DFT results

DFT-r2SCAN predicts that α-Fe (P = 2 GPa) has a Debye temperature from elastic constants of 423.5 K. When Fe (Im-3m) at ambient pressure is measured, the Debye temperature is 453 K (calorimetric, fit to whole heat capacity curve).